Relaxed structures from a DFT study of C on S's site in Zn4SeS3 (P-43m)

They can include metastable forms and reference structures, such as a clean host or a free molecule. Learned potentials proposed many of the starting structures, and made any amorphous part.

A periodic cell (CS17Se6Zn24, net moment 2 μB), relaxed in HSE06:
48
Lattice="-5.4591 -5.4591 5.4591 -5.4591 5.4591 5.4591 -5.4591 0 -10.9182" pbc="T T T"
Zn -6.864 -1.374 -9.496
Zn -6.855 1.617 -7.06
Zn -9.521 -1.393 -6.823
Zn -9.572 4.121 -6.775
Se -5.471 0.127 -5.597
S -8.159 -2.728 -5.452
S -8.211 2.732 -5.474
Se -10.904 -5.337 -5.33
Se -10.977 -0.119 -5.349
Zn -6.803 -1.336 -4.151
Zn -9.533 1.371 -4.08
Zn -9.521 -3.841 -3.865
Zn -12.319 -1.601 -3.844
S -8.175 -0.03 -2.773
C -10.917 -2.737 -2.737
S -13.661 -0.032 -2.696
S -2.726 0.012 -2.733
S -10.914 2.725 -2.734
Zn -9.515 -1.6 -1.62
Zn -4.055 -1.418 -1.426
Zn -12.304 1.372 -1.392
Zn -6.868 1.39 -1.424
Zn -9.51 4.088 -1.429
S -8.166 -2.744 -0.054
Se -10.859 -0.112 -0.123
Se -5.465 -0.009 -0.021
S -8.194 2.732 -0.025
Zn -9.506 1.337 1.336
Zn -9.507 -4.053 1.363
Zn -12.31 -1.39 1.356
Zn -6.86 -1.414 1.378
Zn -4.108 1.396 1.417
Zn -6.863 4.041 1.414
S -10.892 2.725 2.649
S -10.917 -2.734 2.709
S -5.46 -2.728 2.738
S -13.623 0.024 2.7
S -8.185 -0.026 2.727
S -2.751 0.024 2.748
S -5.485 2.727 2.799
Zn -12.265 1.392 4.034
Zn -6.866 -4.049 4.09
Zn -9.519 -1.415 4.069
Zn -6.868 1.342 4.118
S -8.209 -2.738 5.503
Se -10.905 -0.008 5.475
S -8.184 2.737 5.473
Zn -9.505 1.394 6.878

A periodic cell (CS17Se6Zn24, charge -2), relaxed in HSE06:
48
Lattice="-5.4591 -5.4591 5.4591 -5.4591 5.4591 5.4591 -5.4591 0 -10.9182" pbc="T T T"
Zn -6.843 -1.37 -9.526
S -8.157 0.01 -8.177
Zn -6.608 1.616 -7.084
Zn -9.489 -1.366 -6.837
S -8.221 -2.759 -5.453
Se -5.496 0.003 -5.47
S -8.16 2.704 -5.481
Zn -6.912 -1.389 -4.084
Zn -9.492 1.388 -4.089
Zn -9.765 -3.84 -3.843
Zn -12.057 -1.613 -3.84
S -13.612 -0.014 -2.757
C -10.917 -2.734 -2.734
S -5.476 -2.727 -2.731
S -8.217 -0.019 -2.705
S -2.731 -0.006 -2.738
S -10.916 2.719 -2.739
Zn -9.778 -1.615 -1.624
Zn -6.917 -4.063 -1.408
Zn -14.927 -1.383 -1.386
Zn -4.069 -1.406 -1.404
Zn -12.334 1.39 -1.377
Zn -6.88 1.385 -1.431
Zn -9.533 4.085 -1.403
S -8.213 -2.708 -0.014
Se -16.334 0.011 0.008
Se -10.888 -0.02 -0.022
Se -5.462 0.008 -0.002
S -8.185 2.732 0.002
Zn -9.529 -4.068 1.358
Zn -12.346 -1.374 1.369
Zn -6.87 -1.423 1.384
Zn -9.545 1.392 1.383
Zn -4.004 1.392 1.394
Zn -6.842 4.053 1.4
S -10.919 -2.726 2.722
S -5.451 -2.73 2.732
S -13.676 0.003 2.708
S -8.191 0.002 2.722
S -5.437 2.724 2.724
Zn -6.847 -4.074 4.089
Zn -9.502 -1.423 4.073
Zn -6.833 1.387 4.065
Se -10.922 0.01 5.444
S -8.157 -2.716 5.465
Se -5.485 -0.012 5.473
S -8.188 2.726 5.452
Zn -9.498 1.379 6.881

A periodic cell (CS17Se6Zn24, charge -1, net moment 1 μB), relaxed in HSE06:
48
Lattice="-5.4591 -5.4591 5.4591 -5.4591 5.4591 5.4591 -5.4591 0 -10.9182" pbc="T T T"
Zn -6.843 -1.352 -9.506
S -8.126 0.075 -8.16
Zn -6.722 1.75 -6.984
Zn -9.475 -1.342 -6.866
S -8.16 -2.72 -5.501
Se -5.501 0.082 -5.536
Se -10.876 -5.382 -5.403
Se -10.954 -0.083 -5.401
S -8.215 2.74 -5.438
Zn -6.86 -1.352 -4.109
Zn -9.517 1.35 -4.057
Zn -9.659 -3.715 -3.961
Zn -12.177 -1.739 -3.943
S -13.59 -0.084 -2.761
C -10.904 -2.73 -2.739
S -8.243 -0.088 -2.711
S -2.732 -0.018 -2.74
S -10.916 2.72 -2.738
S -5.491 2.726 -2.742
Zn -9.669 -1.736 -1.514
Zn -6.873 -4.072 -1.428
Zn -14.977 -1.354 -1.368
Zn -4.061 -1.425 -1.406
Zn -12.31 1.349 -1.412
Zn -6.907 1.362 -1.441
Zn -9.532 4.108 -1.426
Se -10.877 -0.075 -0.06
S -8.172 -2.757 0.015
Se -5.468 0 -0.016
S -8.201 2.735 -0.029
Zn -9.537 -4.079 1.385
Zn -6.849 -1.416 1.4
Zn -12.358 -1.344 1.394
Zn -9.531 1.372 1.354
Zn -4.051 1.382 1.408
Zn -6.854 4.033 1.396
S -5.425 -2.734 2.731
S -8.189 -0.006 2.724
S -13.705 0.068 2.686
S -10.918 2.729 2.691
S -5.457 2.72 2.757
Zn -6.845 -4.082 4.058
Zn -9.529 -1.415 4.05
Zn -6.844 1.363 4.099
S -8.204 -2.759 5.433
Se -10.918 0.003 5.455
S -8.175 2.731 5.476
Zn -9.473 1.359 6.885

A periodic cell (CS17Se6Zn24, charge +2), relaxed in HSE06:
48
Lattice="-5.4591 -5.4591 5.4591 -5.4591 5.4591 5.4591 -5.4591 0 -10.9182" pbc="T T T"
Zn -6.626 1.323 -7.065
S -8.034 -2.647 -5.59
S -8.141 2.608 -5.63
Se -10.852 0.001 -5.495
Se -5.508 0.03 -5.285
Zn -9.355 -4.123 -4.611
Zn -9.435 1.372 -4.084
Zn -6.887 -1.399 -3.937
S -10.85 2.749 -2.814
S -8.284 -0.08 -2.672
S -2.697 -0.044 -2.679
S -5.514 2.677 -2.686
S -8.988 -4.593 -2.312
C -10.225 -3.438 -2.039
Zn -12.232 1.378 -1.54
Zn -9.523 -1.62 -1.406
Zn -4.064 -1.415 -1.382
Zn -6.947 1.335 -1.367
Zn -6.861 -3.811 -1.241
Zn -9.74 4.007 -1.25
Se -10.908 -0.029 -0.077
Se -5.457 0.007 -0.01
S -8.241 2.745 -0.028
S -8.162 -2.635 0.245
Zn -11.992 -1.814 1.015
Zn -9.529 1.376 1.392
Zn -4.064 1.405 1.362
Zn -6.89 4.053 1.38
Zn -9.449 -4.084 1.524
Zn -6.804 -1.284 1.512
S -5.419 -2.697 2.739
S -2.663 0.037 2.659
S -10.919 2.71 2.738
S -5.466 2.72 2.671
S -8.207 0.056 2.773
Zn -6.834 -4.03 3.995
Zn -9.589 -1.355 3.999
Zn -3.997 -1.352 3.97
Zn -4.041 3.99 3.973
Zn -6.837 1.443 4.051
S -8.233 -2.74 5.37
Se -11.008 0.01 5.406
Se -5.474 5.394 5.372
S -8.191 2.711 5.458
Zn -7.208 -1.068 6.466
Zn -9.599 1.424 6.801
Zn -6.879 4.029 6.834
S -8.229 0.024 8.154

A periodic cell (CS17Se6Zn24, charge +4), relaxed in DD-RSH-CAM with forces of up to 0.18 eV/Å left:
48
Lattice="-5.4591 -5.4591 5.4591 -5.4591 5.4591 5.4591 -5.4591 0 -10.9182" pbc="T T T"
Zn -7.387 1.316 -6.853
Se -5.058 0.94 -6.169
S -8.178 -2.643 -5.6
S -8.346 2.822 -5.517
Zn -9.161 -4.364 -4.485
Zn -9.678 1.495 -4.136
Zn -7.085 -1.605 -3.909
Zn -4.101 1.146 -3.739
S -8.184 0.114 -2.918
S -5.495 2.662 -2.799
S -10.952 2.836 -2.737
S -2.714 -0.178 -2.614
Zn -9.534 -1.192 -1.66
Zn -9.37 4.053 -1.621
Zn -12.303 1.429 -1.509
Zn -6.93 1.454 -1.411
Zn -4.096 -1.491 -1.3
C -9.392 -3.048 -0.91
Se -10.927 -0.02 -0.15
Se -5.565 -0.014 -0.099
S -8.274 2.791 -0.07
Se -0.11 0.066 0.025
S -8.093 -3.101 0.161
Zn -12.216 -1.526 1.214
Zn -9.543 1.387 1.27
Zn -4.216 1.387 1.339
Zn -1.471 -1.41 1.361
Zn -6.908 4.011 1.365
Zn -6.853 -1.2 1.478
S -13.475 -0.055 2.556
S -2.9 -0.074 2.63
S -10.886 2.772 2.621
S -5.614 -2.739 2.658
S -8.325 0.02 2.707
S -5.558 2.681 2.7
Zn -12.049 1.218 3.836
Zn -6.934 -4.039 4.034
Zn -9.601 -1.445 4
Zn -4.245 -1.433 3.983
Zn -6.939 1.38 4.038
Zn -4.282 4.097 3.992
S -8.313 -2.785 5.416
Se -10.93 -0.052 5.474
Se -5.53 -0.042 5.472
S -8.224 2.664 5.497
Zn -7.353 -1.087 6.533
Zn -9.608 1.427 6.868
S -8.306 0.035 8.243

A periodic cell (CS17Se6Zn24, charge +3, net moment 1 μB), relaxed in DD-RSH-CAM:
48
Lattice="-5.4591 -5.4591 5.4591 -5.4591 5.4591 5.4591 -5.4591 0 -10.9182" pbc="T T T"
Zn -7.354 1.217 -6.765
Se -5.063 0.812 -6.133
S -8.199 -2.616 -5.58
S -8.319 2.804 -5.516
Zn -9.131 -4.338 -4.399
Zn -9.658 1.499 -4.116
Zn -7.096 -1.6 -3.864
Zn -4.047 1.206 -3.825
S -8.221 0.099 -2.869
S -5.476 2.649 -2.799
S -10.942 2.844 -2.739
S -2.709 -0.151 -2.635
Zn -9.646 -1.233 -1.664
Zn -9.427 4.161 -1.583
Zn -12.305 1.469 -1.485
Zn -6.932 1.464 -1.411
Zn -4.104 -1.45 -1.319
C -9.45 -3.105 -1.084
Se -10.937 0.028 -0.13
Se -5.582 -0.01 -0.075
S -8.278 2.815 -0.085
S -8.092 -3.113 0.044
Zn -12.189 -1.525 1.22
Zn -6.987 -1.313 1.343
Zn -9.536 1.418 1.281
Zn -1.464 -1.407 1.362
Zn -4.219 1.387 1.352
Zn -6.897 4.024 1.351
S -5.632 -2.727 2.627
S -13.417 -0.069 2.575
S -2.902 -0.075 2.638
S -10.893 2.762 2.649
S -8.301 0.013 2.679
S -5.548 2.699 2.713
Zn -12.083 1.25 3.949
Zn -6.899 -4.055 4.027
Zn -9.566 -1.463 3.972
Zn -4.276 -1.43 3.967
Zn -6.941 1.378 4.023
Zn -4.253 4.099 4.015
S -8.288 -2.805 5.419
Se -5.528 -5.376 5.513
Se -10.857 -0.097 5.473
Se -5.535 -0.03 5.479
S -8.226 2.684 5.478
Zn -7.366 -1.081 6.535
Zn -9.607 1.435 6.861
S -8.295 0.056 8.255

A periodic cell (CS17Se6Zn24, charge +2, net moment 2 μB), relaxed in DD-RSH-CAM with forces of up to 0.11 eV/Å left:
48
Lattice="-5.4591 -5.4591 5.4591 -5.4591 5.4591 5.4591 -5.4591 0 -10.9182" pbc="T T T"
S -8.066 0.098 -8.268
Zn -6.602 1.355 -6.963
S -8.085 -2.644 -5.599
S -8.137 2.632 -5.616
Se -10.839 -0.004 -5.503
Se -5.515 0.005 -5.282
Zn -9.619 -3.836 -4.463
Zn -9.452 1.382 -4.077
Zn -6.915 -1.434 -3.967
Zn -4.03 1.373 -3.942
S -10.856 2.762 -2.804
S -8.301 -0.1 -2.689
S -2.713 -0.046 -2.699
S -5.543 2.681 -2.672
S -8.872 -4.743 -2.349
C -10.07 -3.544 -2.335
Zn -12.268 1.4 -1.521
Zn -9.531 -1.623 -1.4
Zn -4.067 -1.433 -1.399
Zn -6.952 1.3 -1.368
Zn -6.812 -3.841 -1.188
Zn -9.724 3.973 -1.21
Se -10.922 -0.043 -0.101
Se -5.446 -0.007 -0.011
S -8.228 2.709 -0.01
S -8.195 -2.652 0.217
Zn -12.061 -1.733 1.09
Zn -9.537 1.348 1.392
Zn -4.059 1.416 1.362
Zn -6.891 4.036 1.392
Zn -6.818 -1.291 1.497
S -5.417 -2.683 2.732
S -10.938 2.683 2.728
S -5.453 2.727 2.686
S -8.207 0.046 2.78
Zn -3.96 -1.312 3.932
Zn -6.826 -4.054 3.978
Zn -9.584 -1.376 4.003
Zn -6.83 1.445 4.056
S -8.221 -2.752 5.357
Se -10.977 -0.014 5.442
S -8.185 2.717 5.461
Zn -7.19 -1.082 6.462
Zn -9.581 1.431 6.819
Zn -6.855 4.064 6.807
S -8.212 0.017 8.152
Zn -9.498 -1.433 9.454
Se -10.909 -0.019 10.84

A periodic cell (CS17Se6Zn24, charge +1, net moment 1 μB), relaxed in DD-RSH-CAM:
48
Lattice="-5.4591 -5.4591 5.4591 -5.4591 5.4591 5.4591 -5.4591 0 -10.9182" pbc="T T T"
S -8.115 0.047 -8.251
Zn -6.504 1.309 -7.108
Zn -9.426 -1.345 -6.934
Zn -9.488 4.023 -6.887
S -8.116 2.596 -5.654
S -8.106 -2.685 -5.555
Se -10.844 0.002 -5.475
Se -5.554 -0.013 -5.273
Zn -9.656 -3.824 -4.355
Zn -9.429 1.414 -4.076
Zn -6.913 -1.445 -3.952
S -10.864 2.762 -2.788
S -8.26 -0.049 -2.689
S -2.727 -0.038 -2.699
S -5.522 2.705 -2.691
S -8.877 -4.756 -2.295
C -10.134 -3.491 -2.295
Zn -9.484 -1.701 -1.542
Zn -12.248 1.394 -1.479
Zn -4.085 -1.432 -1.403
Zn -6.942 1.354 -1.371
Zn -9.677 4.093 -1.286
Zn -6.897 -3.903 -1.243
Se -10.857 -0.075 -0.146
Se -5.454 0.014 -0.011
S -8.246 2.747 -0.022
S -8.173 -2.635 0.218
Zn -12.03 -1.755 1.022
Zn -9.553 1.361 1.366
Zn -4.06 1.406 1.385
Zn -6.896 4.039 1.391
Zn -9.495 -4.088 1.465
Zn -6.816 -1.296 1.493
S -10.941 2.664 2.749
S -5.455 2.736 2.701
S -5.428 -2.686 2.754
S -8.204 0.061 2.77
Zn -6.835 -4.068 3.996
Zn -9.579 -1.361 4.004
Zn -6.832 1.44 4.062
S -8.224 -2.747 5.377
Se -10.979 -0.005 5.444
S -8.196 2.715 5.459
Zn -7.187 -1.087 6.502
Zn -9.592 1.434 6.829
Zn -6.861 4.052 6.82
S -8.22 0.032 8.173
Se -10.908 -0.015 10.866

A periodic cell (CS17Se6Zn24, net moment 2 μB), relaxed in DD-RSH-CAM:
48
Lattice="-5.4591 -5.4591 5.4591 -5.4591 5.4591 5.4591 -5.4591 0 -10.9182" pbc="T T T"
Zn -6.868 -1.372 -9.491
Zn -6.881 1.61 -7.052
Zn -9.525 -1.398 -6.819
Zn -9.587 4.13 -6.766
Se -5.467 0.136 -5.61
S -8.146 -2.725 -5.454
S -8.223 2.735 -5.47
Se -10.909 -5.331 -5.318
Se -10.985 -0.129 -5.342
Zn -6.787 -1.324 -4.16
Zn -9.538 1.366 -4.08
Zn -9.497 -3.848 -3.875
Zn -12.345 -1.594 -3.851
S -8.166 -0.027 -2.776
C -10.917 -2.736 -2.737
S -13.671 -0.031 -2.694
S -2.725 0.013 -2.732
S -10.913 2.726 -2.733
Zn -9.49 -1.592 -1.613
Zn -4.054 -1.421 -1.429
Zn -12.3 1.369 -1.395
Zn -6.868 1.393 -1.422
Zn -9.506 4.092 -1.433
S -8.156 -2.749 -0.055
Se -10.853 -0.119 -0.131
Se -5.467 -0.016 -0.026
S -8.199 2.733 -0.024
Zn -9.509 1.329 1.331
Zn -9.506 -4.053 1.362
Zn -12.305 -1.393 1.353
Zn -6.86 -1.413 1.379
Zn -4.122 1.395 1.415
Zn -6.865 4.038 1.415
S -10.89 2.726 2.641
S -10.917 -2.735 2.709
S -5.462 -2.727 2.738
S -13.611 0.026 2.697
S -8.184 -0.024 2.729
S -2.766 0.024 2.75
S -5.487 2.729 2.805
Zn -12.249 1.388 4.036
Zn -6.866 -4.049 4.091
Zn -9.52 -1.414 4.067
Zn -6.864 1.335 4.124
S -8.219 -2.74 5.501
Se -10.9 -0.014 5.483
S -8.18 2.739 5.473
Zn -9.504 1.398 6.877

A periodic cell (CS17Se6Zn24, charge -2), relaxed in DD-RSH-CAM:
48
Lattice="-5.4591 -5.4591 5.4591 -5.4591 5.4591 5.4591 -5.4591 0 -10.9182" pbc="T T T"
Zn -6.842 -1.368 -9.524
S -8.157 0.009 -8.169
Zn -6.609 1.612 -7.081
Zn -9.49 -1.369 -6.831
S -8.222 -2.769 -5.452
Se -5.504 0 -5.468
S -8.158 2.693 -5.482
Zn -6.919 -1.392 -4.081
Zn -9.494 1.382 -4.088
Zn -9.764 -3.844 -3.847
Zn -12.058 -1.612 -3.842
S -13.609 -0.016 -2.766
C -10.917 -2.736 -2.734
S -5.478 -2.726 -2.731
S -8.219 -0.02 -2.697
S -2.731 -0.002 -2.738
S -10.916 2.716 -2.738
Zn -9.777 -1.614 -1.622
Zn -6.922 -4.061 -1.41
Zn -14.919 -1.387 -1.388
Zn -4.07 -1.404 -1.405
Zn -12.333 1.384 -1.379
Zn -6.879 1.386 -1.43
Zn -9.534 4.088 -1.405
S -8.216 -2.7 -0.015
Se -16.327 0.008 0.006
Se -10.881 -0.021 -0.022
Se -5.46 0.011 0.001
S -8.185 2.735 0.001
Zn -9.531 -4.067 1.355
Zn -12.345 -1.376 1.364
Zn -6.869 -1.421 1.384
Zn -9.544 1.394 1.384
Zn -3.998 1.394 1.396
Zn -6.841 4.054 1.4
S -10.919 -2.724 2.721
S -5.451 -2.728 2.733
S -13.677 0.004 2.699
S -8.19 0.004 2.722
S -5.435 2.725 2.724
Zn -6.846 -4.072 4.093
Zn -9.503 -1.42 4.072
Zn -6.834 1.39 4.065
Se -10.924 0.014 5.442
S -8.155 -2.707 5.466
Se -5.493 -0.013 5.473
S -8.188 2.729 5.453
Zn -9.499 1.381 6.88

A periodic cell (CS17Se6Zn24, charge -1, net moment 1 μB), relaxed in DD-RSH-CAM:
48
Lattice="-5.4591 -5.4591 5.4591 -5.4591 5.4591 5.4591 -5.4591 0 -10.9182" pbc="T T T"
Zn -6.838 -1.343 -9.499
S -8.133 0.089 -8.159
Zn -6.73 1.747 -6.97
Zn -9.467 -1.342 -6.865
S -8.149 -2.731 -5.506
Se -5.501 0.087 -5.527
Se -10.877 -5.38 -5.412
Se -10.961 -0.092 -5.411
S -8.222 2.73 -5.429
Zn -6.859 -1.353 -4.11
Zn -9.528 1.336 -4.057
Zn -9.649 -3.718 -3.973
Zn -12.189 -1.737 -3.955
S -13.596 -0.091 -2.77
C -10.906 -2.729 -2.739
S -8.241 -0.09 -2.702
S -2.729 -0.028 -2.736
S -10.915 2.72 -2.737
S -5.5 2.726 -2.746
Zn -9.654 -1.732 -1.506
Zn -6.864 -4.069 -1.421
Zn -14.978 -1.358 -1.365
Zn -4.066 -1.429 -1.403
Zn -12.304 1.336 -1.419
Zn -6.906 1.361 -1.433
Zn -9.536 4.12 -1.431
Se -10.873 -0.083 -0.056
S -8.17 -2.757 0.022
Se -5.468 -0.006 -0.009
S -8.208 2.742 -0.034
Zn -9.534 -4.08 1.395
Zn -6.848 -1.417 1.405
Zn -12.366 -1.341 1.395
Zn -9.529 1.371 1.351
Zn -4.058 1.389 1.404
Zn -6.853 4.031 1.39
S -5.416 -2.731 2.732
S -8.187 -0.003 2.725
S -13.701 0.087 2.683
S -10.918 2.726 2.686
S -5.461 2.723 2.759
Zn -9.532 -1.417 4.042
Zn -6.844 -4.079 4.051
Zn -6.846 1.367 4.103
S -8.207 -2.757 5.425
Se -10.91 -0.004 5.455
S -8.169 2.743 5.48
Zn -9.471 1.361 6.879

A periodic cell (CS17Se6Zn24, charge +2), relaxed in DD-RSH-CAM with forces of up to 0.15 eV/Å left:
48
Lattice="-5.4591 -5.4591 5.4591 -5.4591 5.4591 5.4591 -5.4591 0 -10.9182" pbc="T T T"
Zn -6.639 1.32 -7.066
S -8.022 -2.643 -5.599
S -8.145 2.608 -5.64
Se -10.843 -0.003 -5.487
Se -5.508 0.04 -5.282
Zn -9.343 -4.129 -4.62
Zn -9.426 1.373 -4.087
Zn -6.888 -1.395 -3.938
S -10.84 2.753 -2.825
S -8.289 -0.081 -2.67
S -2.697 -0.052 -2.678
S -5.525 2.681 -2.678
S -8.982 -4.592 -2.318
C -10.219 -3.444 -2.045
Zn -12.221 1.383 -1.547
Zn -9.527 -1.609 -1.396
Zn -4.064 -1.425 -1.382
Zn -6.953 1.333 -1.366
Zn -9.735 4.023 -1.26
Zn -6.865 -3.813 -1.241
Se -10.922 -0.028 -0.065
Se -5.462 -0.002 -0.02
S -8.244 2.754 -0.036
S -8.167 -2.627 0.251
Zn -12.013 -1.804 1.03
Zn -9.525 1.377 1.388
Zn -4.074 1.403 1.354
Zn -6.889 4.048 1.38
Zn -9.452 -4.08 1.534
Zn -6.799 -1.28 1.519
S -2.671 0.046 2.647
S -5.411 -2.698 2.747
S -10.921 2.706 2.731
S -5.465 2.719 2.674
S -8.209 0.058 2.777
Zn -6.833 -4.036 3.992
Zn -9.586 -1.362 4.002
Zn -3.989 -1.345 3.972
Zn -4.046 3.996 3.974
Zn -6.83 1.438 4.054
S -8.226 -2.746 5.373
Se -11.013 -0.001 5.4
Se -5.479 5.393 5.375
S -8.187 2.702 5.463
Zn -7.197 -1.076 6.477
Zn -9.606 1.416 6.799
Zn -6.879 4.03 6.835
S -8.227 0.03 8.159

A periodic cell (CS17Se6Zn24, charge +2, atomic moments summing to 1.2 μB), relaxed in r2SCAN with forces of up to 0.21 eV/Å left:
48
Lattice="-5.4591 -5.4591 5.4591 -5.4591 5.4591 5.4591 -5.4591 0 -10.9182" pbc="T T T"
S -8.08 0.094 -8.266
Zn -6.592 1.336 -6.96
S -8.103 -2.666 -5.586
S -8.138 2.621 -5.613
Se -10.85 0.004 -5.517
Se -5.511 -0.016 -5.273
Zn -9.63 -3.838 -4.447
Zn -9.468 1.376 -4.076
Zn -6.918 -1.438 -3.969
S -10.864 2.76 -2.794
S -8.286 -0.092 -2.692
S -2.721 -0.034 -2.704
S -5.527 2.69 -2.682
S -8.871 -4.74 -2.342
C -10.078 -3.532 -2.332
Zn -12.271 1.39 -1.516
Zn -9.512 -1.633 -1.4
Zn -4.063 -1.418 -1.387
Zn -6.954 1.321 -1.37
Zn -6.814 -3.849 -1.187
Zn -9.727 3.974 -1.204
Se -10.911 -0.059 -0.101
Se -5.46 0 -0.012
S -8.236 2.714 0.005
S -8.178 -2.657 0.22
Zn -12.019 -1.77 1.048
Zn -9.543 1.346 1.403
Zn -4.069 1.417 1.361
Zn -6.888 4.043 1.398
Zn -9.489 -4.083 1.504
Zn -6.813 -1.293 1.493
S -5.416 -2.685 2.73
S -10.942 2.696 2.742
S -5.457 2.727 2.694
S -8.209 0.036 2.765
Zn -3.965 -1.32 3.942
Zn -6.834 -4.048 3.98
Zn -9.579 -1.37 4.012
Zn -6.846 1.439 4.043
S -8.225 -2.747 5.364
Se -10.972 -0.012 5.45
S -8.173 2.728 5.46
Zn -7.201 -1.067 6.442
Zn -9.57 1.438 6.817
Zn -6.846 4.078 6.807
S -8.207 0.02 8.137
Zn -9.496 -1.43 9.448
Se -10.905 -0.01 10.827
